First-principles data

BiScS3 (R-3), temperature: 300 / Boltzmann equation in PET-MAD, on a structure that the potential relaxed and DFT didn't / mean lattice thermal conductivity at 300 K by the Boltzmann equation in a learned potential 2.09 W/(m K) / lattice thermal conductivity in its best direction at 300 K by the Boltzmann equation in a learned potential 2.13 W/(m K) / lattice thermal conductivity in its worst direction at 300 K by the Boltzmann equation in a learned potential 2.01 W/(m K) / ratio of the best direction's lattice thermal conductivity to the worst's at 300 K by the Boltzmann equation in a learned potential 1.06 / mean lattice thermal conductivity with one isotope of each element at 300 K by the Boltzmann equation in a learned potential 2.09 W/(m K) / mean width of the phonons, as a share of their frequency, at 300 K by the Boltzmann equation in a learned potential 3.0 %
CdI2-type hafnium(IV) telluride / DFT-PBEsol / phonon-limited resistivity at 300 K 61 μΩ cm